Calculated properties

At the r2SCAN meta-GGA level, V2Mn4Al3 (I4/mmm, #139) shows an incompressibility of 101 GPa.
At the r2SCAN meta-GGA level, a (111) slab of alpha-calcium shows a r²SCAN adsorption energy E_ads of molecularly adsorbed NH3 of -0.72 eV.
At the HSE06 hybrid DFT level, La4Se7S (P1) shows a calculated smallest direct gap of 1.31 eV.
According to the study of a defect (r²SCAN, against HSE06's band edges), Cu on the Si site (Cu(Si)) in 6H-silicon carbide (P63mc, #186) has a defect formation energy at mid-gap under the most favorable growth conditions of 4.66 eV and a ΔH_f of the defect at E_F = E_VBM + E_g/2 on its energetically preferred site, in its most favorable growth limit of 4.66 eV.
According to an optimally tuned hybrid (PBE-based, with a spin-orbit correction), AgCu2AsS4 (Pmn21, #31) has a calculated optimally tuned hybrid-functional separation between the lowest direct gap and the fundamental gap of 0.00 eV.
According to r²SCAN+rVV10, AgCd2GaTe4 (I-42m, #121) has an incompressibility of 46 GPa.
According to r2SCAN meta-GGA, MgHf2N3 (P-3m1) has a shear modulus of elasticity of 158 GPa and an E of 382 GPa.
At the HSE06 hybrid DFT level, InNbO3 (P1, #1) shows a calculated bandgap energy of 1.1 eV.
At the r²SCAN+rVV10 level, SrLaPd (Cmcm) shows a magnetization M of 0.0 μ_B/atom.
According to r2SCAN meta-GGA, Fe4CoAl2 (R-3m, #166) has an incompressibility of 156 GPa.
According to r²SCAN+rVV10, Ba5Al2Sb6 (Pbam, #55) has an incompressibility of 35 GPa.
According to r2SCAN meta-GGA, a (111) slab of Ra3In2(PO4)4 (P21/c, #14) (remark: perhaps lowered by a distortion) has a surface energy σ of 0.8 J/m^2.
At the r²SCAN+rVV10 level, Y2TiN (Immm, #71) shows a ρ of 4.77 g cm⁻³, a formation energy with respect to competing phases of 99 meV atom⁻¹, a crystal binding energy relative to isolated atoms of 5.57 eV atom⁻¹ and a N(E_F) of 0.58 per eV per atom.
According to r2SCAN meta-GGA, Pd8Cu2In (C2/m, #12) has a magnetization M of 0.0 μ_B/atom.
According to r2SCAN meta-GGA, a (131) slab of Y3SnSe2 (C2/c, #15) has a work function of 3.2 eV.
At the r2SCAN meta-GGA level, LuScN2 (R-3m, #166) shows a ρ of 8.35 g cm⁻³, a formation energy with respect to competing phases of 22 meV atom⁻¹ and a crystal binding energy relative to isolated atoms of 6.59 eV atom⁻¹.